First-principles data

With PBEsol ΔSCF on r2SCAN+rVV10 geometries, we obtain for a surface O atom (bonded to O and 3 La; 2.3 Å below the adsorbate-free surface's top heavy atom; one of 2 alike) beside reacted H2O2 (split into 2 × OH (on La)) on bare hexagonal La2O3(0001) (coverage 0.83 per nm²) (remark: its lab check passed, but had no case like this; the substrate's O line converged slowly; other products may be lower; a little less sure, as it converged slowly) an oxygen 1s core-electron binding energy shift (ΔCEBE) from the same level in the substrate of 2.86 eV. Calculations on the etch step (*N)2(*NH)SiF + HCl(g) → (*N)2SiClF···*NH2 (HCl adding across the Si-N back bond (to *NH)) on β-Si₃N₄(0001) with surface densities of 6.0 NH₂/nm² and 6.0 NH/nm² (simulation cell with a 1.50 nm² cross-section parallel to the surface) with r2SCAN+rVV10 (remark: not checked against measurements; a proton is already shared or passed in the adsorbed state) yield a reactant adsorption energy before reaction (negative means binding) of -1.11 eV. Calculations on the In–Pt complex (In_Si–Pt_Si) in Si (charge 0, spin 1/2, about Cs symmetry, nucleus: Si with 3 Si at 2.32 to 2.34 Å and 1 In at 2.54 Å, 6.22 Å from the atom with the most spin) with DD-PBE0 on HSE06 geometries (remark: the isotropic part lacks core polarization) yield a ²⁹Si a_iso of -19.0 MHz and a ²⁹Si dipolar hyperfine coupling T (A∥ = a_iso + 2T) of -7.07 MHz. Calculations on an O atom (of a hydroxyl; neighbours Ga at 1.84 Å (which has 4 O), Ga at 1.93 Å (5 O); H at 1.008 Å; 1.01 Å from the defect) at interstitial H (charge +1; as a hydroxyl; nearest metals Ga at 2.3 Å, Ga at 2.5 Å, Ga at 2.5 Å, Ga at 2.7 Å and Zn at 2.8 Å) in Ga-Zn-O in the amorphous phase (Ga:Zn at. ratio 2:1) with r2SCAN with half a core hole (remark: such values missed their lab check; a learned potential made the glass; includes a lasting rearrangement of the glass) yield a defect-induced shift of the same atom's O K-edge onset of 1.65 eV and an O K-edge absorption centroid shift relative to the same atom without the defect of 1.53 eV. Calculations on CHCCHCHC adsorbed on the (101̄1) facet of Ni₂Al₃ with Al as the terminating layer with r2SCAN+rVV10//rev-vdW-DF2 (remark: the same calculation in rev-vdW-DF2 missed its lab check) yield a reaction energy of formation from gaseous CH₄ and gaseous H₂ of 5.92 eV. Calculations on an In atom (bonded to 6 O; 3.90 Å from the defect) at interstitial H (charge -1; as H on metal; nearest metals Ga at 1.6 Å, Zn at 1.8 Å, Ga at 2.8 Å, Ga at 2.9 Å and Ga at 3.0 Å) in amorphous In-Ga-Zn oxide (In:Ga:Zn = 1:4:1) with LAK on r2SCAN geometries (remark: such values missed their lab check, which had only other elements; a learned potential made the glass; usually not the lowest form at this charge) yield a ¹¹⁵In quadrupole coupling C_Q (eQV_zz/h) of 61 MHz. Calculations on a ferroelectric o-phase (Pca21) ZrO₂ (111) layer between two grounded Ru (0001) contacts (6 cation planes thick, hcp Ru strained to fit the film, abrupt single-domain model, polarization counted from cubic fluorite, with 1/2 N added for each outermost cation at its top interface, polarized toward the top interface, planes counted from the interface that the polarization points away from) with r2SCAN+rVV10 (remark: not checked against measurements) yield a polar cation–anion off-centring along the film normal in cation layer 1 of 0.18 Å, a polar cation–anion off-centring along the film normal in cation layer 2 of 0.20 Å, a polar cation–anion off-centring along the film normal in cation layer 3 of 0.20 Å, a polar cation–anion off-centring along the film normal in cation layer 4 of 0.19 Å, a polar cation–anion off-centring along the film normal in cation layer 5 of 0.20 Å and a polar cation–anion off-centring along the film normal in cation layer 6 of 0.24 Å. With HSE06, we obtain for a single arsenic vacancy near the interface of fully strained In₀.₅Ga₀.₅As on (001)-oriented InP (at a depth of 6.6 Å in the In₀.₅Ga₀.₅As from interface 1, with 2 Ga + 2 In as nearest neighbors) (remark: one site in one model; one charge is only metastable; not converged with the cell's size; this method missed its lab check) a thermodynamic charge transition level ε(+1/-1) referenced to the In₀.₅Ga₀.₅As valence band maximum of 0.73 eV, a depth of the (+1/-1) level below the In₀.₅Ga₀.₅As conduction band minimum of -0.22 eV, a thermodynamic charge transition level ε(+1/-1) referenced to the InP valence band maximum of 1.20 eV, a depth of the (+1/-1) level below the InP conduction band minimum of 0.12 eV, a thermodynamic charge transition level ε(0/-1) referenced to the In₀.₅Ga₀.₅As valence band maximum of 0.69 eV and a depth of the (0/-1) level below the In₀.₅Ga₀.₅As conduction band minimum of -0.17 eV. Calculations on an O atom (of a hydroxyl; neighbours Zn at 1.90 Å (which has 4 O), Zn at 2.03 Å (4 O), In at 2.35 Å (5 O); H at 1.002 Å; 1.0 Å from the defect) at interstitial H (charge +1; as a hydroxyl; nearest metals Zn at 2.5 Å, Zn at 2.5 Å, In at 2.7 Å, In at 3.0 Å and In at 3.0 Å) in amorphous In-Zn oxide (In:Zn = 1:1) with r2SCAN (remark: not checked against measurements; a learned potential made the glass; without the cell's charged background, about 0.2 eV higher per unit of positive charge; with the core hole its sign may differ) yield a ΔE_B(O 1s, initial state) with respect to the pristine-film O average of 1.03 eV and an initial-state ΔBE(O 1s) vs. the same atom without the defect of 1.67 eV. Calculations on adsorption system of CF on hydroxylated TiO₂(001) (anatase), 4.7 terminal OH nm^-2 (intact molecule, surface coverage 0.78 nm^-2) with r2SCAN+rVV10 (remark: a self-trapped state could be lower; the gap nearly closes, so it's sensitive to the cell and method; the real surface's reconstruction is left out; at best metastable, as a reacted form is lower in r2SCAN+rVV10; a bond of the surface opens) yield a d_min(C_ads-Ti_surf) of 2.23 Å, a d_min(C_ads-O_surf) of 1.22 Å and a largest change in C-F bond length on adsorption of 0.077 Å. With r2SCAN, we obtain for the recoil ejection of F from the surface of initially bare amorphous InGaZnO₄ surface modified by 1.7 added HF per nm² (1.16 nm² slab at 0 K, F launched along the outward normal from 0.36 Å below the top atom, 1 bond to substrate Ga) (remark: not checked against measurements; a learned potential made the glass) an unrelaxed binding energy of F (cost of removal as a neutral atom, all atoms fixed) of 5.64 eV. Calculations on the bond scission of adsorbed SiCl₂CH₃ that gives CH₃* and SiCl₂* on the Si-terminated (110) surface of Mo₅Si₃ with optB88-vdW//rev-vdW-DF2 (remark: not checked against measurements) yield a ΔE_rxn (species adsorbed separately) of -0.09 eV. With rev-vdW-DF2 with HSE06 band edges, we obtain for a Fe dopant on an Al site (Fe_Al) in YAG (Y₃Al₅O₁₂) (space group No. 230) (Wyckoff position 24d, 4 O neighbors, mean distance 1.77 Å, chemical potentials referenced to the elemental phases (Δμ_i = 0)) (remark: not checked against measurements) an E_form (E_F at midgap) of 4.72 eV and a defect charge state q (E_F at midgap) of 0.00 e. Calculations on N on O's site next to N on O's site in monoclinic ZrO2 (space group P21/c) (charge +2, spin 1, on the O site with 3 Zr at a mean 2.09 Å and the O site with 3 Zr at a mean 2.09 Å, about C1 symmetry, nucleus: Zr with 6 O at 2.07 to 2.26 Å and 1 N at 2.28 Å, 2.28 Å from the atom with the most spin) with PBEsol on HSE06 geometries (remark: the ground state is unsure; the isotropic part is numerically unsure by about 3 MHz; the isotropic part lacks core polarization) yield a ⁹¹Zr Fermi contact term A_iso of -20.3 MHz. Calculations on the reaction Si-O + H2O → Si-OH + H-O of one molecule with one Si-O bond in amorphous TiSi2O6 (at one 1.66 Å bond picked for a low transition state, with the attacked Si bonded to 4 O, and the leaving O to 1 Si and 1 Ti at an angle of 142° to the bond, with the molecule beside it, before it reacts) with r2SCAN+rVV10 (remark: a learned potential made the glass; other bonds change too) yield a Bader atomic charge Q of the attacked silicon centre of 3.26 e, a Bader charge on the leaving O atom of -1.31 e, a partial charge (Bader) on the molecule's O of -1.42 e and a Bader charge q(H) of the transferred atom of 0.70 e. Calculations on aluminum impurity diffusion along the Σ7 [1̄11](321) STGB of FCC iridium with RPBE (remark: the same calculation in r2SCAN missed its lab check) yield an excess energy of Al on a substitutional site over the most favorable Al configuration there of 0.00 eV, a relative energy of the substitutional Al–vacancy pair on Ir sites, referenced to the most stable Al state there of 1.09 eV and a ΔE_int for Al (interstitial or interstitialcy, relative to the most stable Al state there) of 1.03 eV. With HSE06 on r2SCAN+rVV10 geometries, we obtain for monoclinic (P21/c) HfO₂ with Se on 1.56% of the anion sites (unstrained Hf₃₂O₆₃Se supercell) (remark: not checked against measurements) a theoretical energy gap (counting any defect levels) of 4.36 eV. With PBEsol, we obtain for the band of the O-H stretch of hydrogen-bonded OH bonded to two Al and Ru (the higher in wavenumber of 2 such; one mode per cell) at the reacting site after the step O-H* + Ru(EtCp)2 → O-Ru(EtCp)* + EtCpH on hydroxylated α-Al₂O₃(0001) with a bridging OH density of 15.3 nm⁻² (cell covering 1.4 square nanometres) (remark: not checked against measurements; the product may have lower forms) an out-of-plane IR intensity per cell of 9.4 km/mol. With rev-vdW-DF2, we obtain for the band of the Pt-C stretch of CH3 bonded to Pt (mixed with the skeletal bend at C bonded to three C and Pt; skeletal bend at CH bonded to two C, Pt and Ru; one mode per cell) at the reacting site after the step Pt(MeCp)Me3 → C9H15Pt* + H* (Pt(MeCp)Me3 dissociates at a C-H bond of the ring's methyl) on pristine Ru(0001) slab (cell covering 1.0 square nanometres) (remark: the product may have lower forms) an average interatomic distance in the bonds that stretch of 2.052 Å. Calculations on a Ge vacancy (V_Ge) in α-quartz GeO₂ (total magnetic moment 1 μB for q = -1 and 0 μB for q = -2, metastable configuration at q = -1) with r2SCAN (remark: one charge is never the lowest (negative U); such values missed their lab check) yield a ΔE_rel at q = -2, initial geometry q = -1 of 1.62 eV. Calculations on Fe_i in amorphous Si₃N₄ (charge +3, Fermi level at the gap centre, ⟨lowest-energy site⟩ averaged over the simulation cells) with HSE06 on r2SCAN geometries (remark: not checked against measurements; a learned potential made the glass; charge or spin leaves the guest in some cells; the guest binds to a flaw of the glass in some cells) yield a solution energy with a gas-phase Fe atom as reference of -0.31 eV. Calculations on a single Cu adatom on Ag(111) under 3% of biaxial tension with transition-state theory on r2SCAN+rVV10 (remark: not checked against measurements) yield a rate constant k_hop(25 °C) per path, easiest direction of 9.5e+10 s⁻¹. With HSE06, we obtain for an interstitial F atom (Fᵢ) in orthorhombic Ta₃N₅ (remark: a lower state may be missing; the guest may have taken a host atom's site; this method missed its lab check) a maximum stable charge state of 5 e. With PBEsol, we obtain for the band of the symmetric Mo-C stretch of C bonded to three Mo, O and W (mixed with the skeletal bend at C bonded to three Mo, O and W; the higher in wavenumber of 2 such; one mode per cell) at the reacting site after the step W(CO)6 → W(CO)5* + CO* on pristine Mo(110) slab (cell covering 1.1 square nanometres) (remark: such values missed their lab check in r2SCAN+rVV10; the product may have lower forms) a harm. freq. of 540 1/cm. With HSE06, we obtain for a C atom (bonded to 3 C at 1.50 to 1.52 Å; 0.5 Å from the defect's centre; 6.6 Å into the 4H-SiC from the interface at the C face (000-1) of 4H-SiC) at a Si vacancy (charge +2; 6.4 Å into the 4H-SiC from the interface at the C face (000-1) of 4H-SiC) in a stack of SiO2 on the polar faces of 4H-SiC (remark: one small model of the interface; atoms move off their sites) a ground-state IAO charge of C of 0.18 e. Calculations on an individual Fe atom on an uncovered RuAl(110) substrate with RPBE (remark: the same calculation in r2SCAN+rVV10 missed its lab check on barriers) yield an adatom migration barrier for hopping in the most favorable direction of 0.750 eV. Calculations on the bond-breaking step RhCl(PF₃)₂* → Rh(PF₃)₂* + Cl* on zinc-precovered rhodium (111), 15.9 Zn nm⁻² (1.57 nm² of surface per periodic cell) with r2SCAN+rVV10//rev-vdW-DF2 (remark: the same calculation in rev-vdW-DF2 missed its lab check on clean surfaces' barriers; the slab's lower magnetic state isn't used) yield an E_TS relative to the gas-phase reactant of -2.85 eV and a transition-state energy relative to that on the clean surface, both referenced to the gas phase of 0.81 eV. Calculations on hydrolytic Si–N scission mediated by aqueous NH₃ in a Si(NH₂)F₂-NHSiH₃ cluster representing silicon nitride (with 3 extra explicit water molecules and 1 M etchant, via an associative route) with LC-ωPBE-D3(BJ)/SMD//B3LYP-D4 (remark: this method missed its lab check) yield a Gibbs free energy of the reactant complex relative to the separated reactants at 25 °C of 31.4 kJ mol⁻¹, a Gibbs energy of activation for TS1 measured from the separated reactants (Si-O formation and H transfer, 25 °C) of 43.2 kJ mol⁻¹, a free energy of intermediate 1 (adduct) at 25 °C with respect to the separated reactants of -7.5 kJ mol⁻¹, a ΔG‡(TS2, H transfer) measured from the separated reactants at 25 °C of -7.9 kJ mol⁻¹, a free energy of intermediate 2 (an adduct) with respect to the isolated reactants at 25 °C of -29.3 kJ mol⁻¹ and a ΔG(TS3, Si–O formation) vs. separated reactants at 25 °C of 12.3 kJ mol⁻¹. With r2SCAN, we obtain for an added chlorine atom in amorphous Ta₄N (in one cell, at the highest saddle of the easiest endless path, with nearby atoms Ta 2.30, Ta 2.30, Ta 2.41, Ta 2.51, Ta 2.79, Ta 2.80 Å away, without zero-point energy) (remark: not checked against measurements; a most stable site has a host atom moved to another place, and a lower one may have been missed; for H in metallic glasses such barriers are mostly above the measured ones; a learned potential made the glass) an energy barrier to diffusion E_diff of 3.72 eV. Calculations on a Ga atom (bonded to 4 O; 3.00 Å from the defect) at interstitial H (charge +1; as a hydroxyl; nearest metals Ga at 2.3 Å, Ga at 2.4 Å, Ga at 2.7 Å, Ga at 2.7 Å and Ga at 3.0 Å) in Ga₂O₃ with an amorphous structure with r2SCAN (remark: not checked against measurements; a learned potential made the glass; without the cell's charged background, about 0.2 eV higher per unit of positive charge; with the core hole its sign may differ) yield a ΔE_B(Ga 1s, initial state) with respect to the pristine-film Ga average of -0.03 eV and an initial-state ΔBE(Ga 1s) vs. the same atom without the defect of 0.09 eV. Calculations on a 4-atom In cluster on hydroxylated monoclinic HfO2(-111), with 2.3 terminal OH and 2.3 bridging OH per nm² (lowest heaped or upright form) with r2SCAN+rVV10 yield a minimum In–In distance within the cluster of 2.78 Å, a shortest interatomic distance to O in the surface of 2.29 Å, a cluster charge by Bader (QTAIM) partitioning of 0.54 e, a net Hirshfeld spin moment of the cluster of 0.0 μ_B and a metal–support adhesion energy of the whole cluster, with the free cluster held in its adsorbed shape (positive if bound) of 2.77 eV. Calculations on ZrO₂ in the tetragonal P42/nmc structure with Sc replacing 12.5% of the cations, charge-balanced by vacancies on 3.12% of the O sites (Zr₂₈Sc₄O₆₂ SQS supercell, one configuration, matched to the polar phase's (111) plane at 0% biaxial strain, own lowest-energy orientation) with PBEsol (remark: not checked against measurements) yield an average ion-clamped dielectric constant ε_∞ of 5.48.